Simulation summary

Calculations on hexagonal AuBr₂K (space group P6₃/mmc, No. 194) (on the lattice of KAuCl2) with DFT (PBEsol) yield a lowest zone-center optical phonon frequency (negative if imaginary) of -25.05 cm^-1. Calculations on rhombohedral CdPbSe₂ (space group R3m, No. 160) (on the lattice of HgCdSe2) with DFT (PBEsol) yield a lowest zone-center optical phonon frequency (negative if imaginary) of -39.82 cm^-1. Calculations on trigonal Cu₂MgSe₂ (space group P3̄m1, No. 164) with GAM yield a lowest zone-center optical phonon frequency (negative if imaginary) of 23.94 cm^-1. Calculations on tetragonal HfMo₂N (space group P4/nmm, No. 129) with PET-OMat-S (machine-learned potential) yield a lowest zone-center optical phonon frequency (negative if imaginary) of 78.81 cm^-1. With DFT (PBEsol), we obtain for SrMg2Sb2O8 (space group R-3) a lowest zone-center optical phonon frequency (negative if imaginary) of -84.32 cm^-1, an ε∞ (isotropic average) of 3.832, a long-wavelength refractive index n∞ averaged over polarisation directions of 1.958 and a ne − no of -0.029. Calculations on MgVI4 (space group R-3m) (+3.6% uniaxial strain along [11-20]) with r²SCAN+D3(BJ) yield a lowest zone-center optical phonon frequency (negative if imaginary) of 16.38 cm^-1. With DFT (PBEsol), we obtain for orthorhombic O₈Si₃W (space group Immm, No. 71) a lowest zone-center optical phonon frequency (negative if imaginary) of 201.5 cm^-1. With DFT (PBEsol), we obtain for NaHSe (space group Ama2) a lowest zone-center optical phonon frequency (negative if imaginary) of 48.77 cm^-1, an ε∞ (isotropic average) of 2.954 and a long-wavelength refractive index n∞ averaged over polarisation directions of 1.719.